rock-salt zirconium carbide (No. 225), at a pressure of 20 GPa by LDA → electronic density of states near the Fermi level (within about 0.2 eV) 0.144 states/eV per atom
sodium zinc oxide Na2Zn2O3 (No. 14), (100)-plane biaxial strain: -2.4% by CHGNet 0.3.0 (machine-learned potential) → strain energy E_s 4.478 meV per atom, mean in-plane stress (negative in compression) -2.296 GPa
Zr-Co-Bi compound ZrCoBi (No. 216) by PET-OMat-S (machine-learned potential) → lowest Γ-point phonon frequency excluding acoustic modes (imaginary reported as negative) 170.2 1/cm
NaNbS2 (P63/mmc) by PET-OMat-S (machine-learned potential) → G_VRH 44.74 GPa, E_VRH 112.8 GPa, C11 148.6 GPa, C12 59.84 GPa, C13 38.01 GPa, C33 140.0 GPa
lead hafnium niobium oxide Pb2HfNbO6 (No. 123), (001)-plane biaxial strain: -1.5% by GGA-PBEsol → electronic density of states near the Fermi level (within about 0.2 eV) 0.346 states/eV per atom, mean in-plane stress (negative in compression) -6.356 GPa
zinc tantalum oxide Zn2Ta2O7 (No. 227) by GGA-PBE → mass per unit volume 7.361 g cm⁻³, mean NN distance 2.040 Å, lattice parameter a 10.29 Å, average of the 2 shortest interatomic distances from the Zn site 2.229 Å
Mg-Ni-Cd-Zn compound Mg2NiCd2Zn (No. 22), uniaxial [100] strain of +2%, laterally clamped by PET-OMat-S (machine-learned potential) → strain energy E_s 2.011 meV per atom, σ_uniaxial (tensile > 0) 1.703 GPa
indium aluminum nitride InAl2N3 (No. 156), -3% uniaxial deformation along [1-100] by rSCAN → computed bandgap 0.73 eV
magnesium mercury oxide Mg2HgO3 (No. 71) by GGA-PBEsol (remark: doubtful: the gap is so narrow that the bands may be crossed or inverted) → computed direct gap E_g,dir 1.099 eV
calcium nickel hydride Ca2NiH4 (No. 65) by r²SCAN → electronic density of states near the Fermi level (within about 0.4 eV) 0.293 states/eV per atom
NiCuAl2 (P2/m), +1% biaxial strain in the (001) plane by GGA-PBE → electronic density of states near the Fermi level (within about 0.2 eV) 0.368 states/eV per atom, mean carrier speed at the Fermi energy 6.614 10⁵ m/s
PbTiO3 (lead titanate) (No. 160), cell parameters taken from BaTiO3 by GGA-PBEsol → computed bandgap 2.38 eV
NbHfBaKO6 (No. 216) by r²SCAN → mass per unit volume 6.620 g cm⁻³, mean NN distance 2.188 Å, lattice parameter a 8.171 Å, average of the 6 shortest interatomic distances from the Hf site 2.084 Å
cadmium manganese zinc telluride Cd2MnZnTe4 (No. 8) by r²SCAN → magnetic moment per atom 0.62 μ_B/atom
AlPS4 (aluminum thiophosphate) (No. 112), (001) plane strained biaxially by +3%, remaining dimensions unchanged by GW (G0W0@PBE) → computed direct gap E_g,dir 4.530 eV
ordered YSc0.5Ga0.5N2 (No. 160), cell parameters taken from Y2ScInN4 by GGA-PBEsol → mean NN distance 2.332 Å, average of the 6 shortest interatomic distances from the Ga site 2.277 Å
alpha-aluminum arsenate, cell parameters taken from AlPO4 by GGA-PBEsol → lowest Γ-point phonon frequency excluding acoustic modes (imaginary reported as negative) 48.71 1/cm, mean high-frequency relative permittivity 2.834, long-wavelength refractive index n_∞ averaged over polarisation directions 1.683, signed birefringence (n_ε − n_ω) 0.013; vs measured: unstrained AlAsO4 (trigonal, P3121): refractive index 1.596 (at 589.6 nm)
Ru (ruthenium) (No. 225) by r²SCAN → electronic density of states near the Fermi level (within about 0.2 eV) 1.040 states/eV per atom, mean carrier speed at the Fermi energy 7.088 10⁵ m/s, G_VRH 194.8 GPa, E_VRH 488.7 GPa, C11 502.2 GPa, C12 246.4 GPa; vs measured: Ru (P63/mmc): shear modulus 175 GPa (298 K), Young's modulus 422 GPa (annealed)
Na4Cr5O12 (P-3) by PBE+U → formation energy -1.96 eV atom⁻¹
zirconium vanadium germanide ZrVGe4 (No. 22) by SevenNet-0 (machine-learned potential) → formation energy -0.35 eV atom⁻¹
barium chromium iron oxide Ba2CrFeO5 (No. 9) by PBE+U → largest local magnetic moment (spin contribution) 4.160 μ_B
CsBaI3 (Pnma) by PET-OMat-S (machine-learned potential) → volume per atom 52.7 Å^3/atom
ordered Hf0.5Ti0.5O2 (No. 119), (001) plane strained biaxially by +2.4%, remaining dimensions unchanged by LDA → mean NN distance 1.990 Å, shortest center-to-vertex distance in the O coordination polyhedron 1.962 Å, d_max from O to its first coordination shell 2.118 Å
ordered Ga0.5Al0.5As (No. 156) by GGA-PBEsol → volume per atom 22.8 Å^3/atom
Fe-Pt-Ni compound Fe2Pt3Ni3 (No. 25), (001)-plane biaxial strain: +1.6% by GGA-PBEsol (remark: doubtful) → electronic density of states near the Fermi level (within about 0.2 eV) 0.773 states/eV per atom
ordered Cd0.5Mg1.5SnO4 (No. 44), shear strain of +1.5% between the [010] and [100] directions by GGA-PBEsol → mean NN distance 2.057 Å, shortest center-to-vertex distance in the O coordination polyhedron 2.032 Å, d_max from O to its first coordination shell 2.178 Å
Fe-Pt-Pd compound Fe2PtPd (No. 47), cell parameters taken from Fe2PtNi by GGA-PBEsol → mean NN distance 2.574 Å, average of the 12 shortest interatomic distances from the Pd site 2.581 Å
Mg3Se2S (No. 36), (010)-plane biaxial strain: +1.5% by HSE06@PBE → computed bandgap 3.76 eV
Hg2STe (P3m1), on the lattice of Cd2STe by MACE-MPA-0 (machine-learned potential) (remark: without LO-TO splitting) → highest phonon wavenumber at q = 0 (without LO–TO splitting) 205 1/cm
Zr2Sn3O10 (Cmmm) by r²SCAN → computed bandgap 3.10 eV
Sc2GeTe4 (No. 160), shear strain of +4.5% between the [1-100] and [0001] directions by rev-vdW-DF2 → electronic density of states near the Fermi level (within about 0.2 eV) 0.230 states/eV per atom, strain energy E_s 3.533 meV per atom, σ_shear 0.880 GPa
tin zinc oxide SnZn3O4 (No. 156) by AM05 (remark: doubtful: it includes the strain energy of another functional's geometry) → formation energy -1.24 eV atom⁻¹